| Compound | Symmetry | Case | Theory | N(E) within ~0.2 eV of EF [states/eV per atom] |
|---|---|---|---|---|
| (10-10) TiTa6Nb2 surface | P-3m1 | 8.0 Å thick film | BEEF-vdW | 1.529 |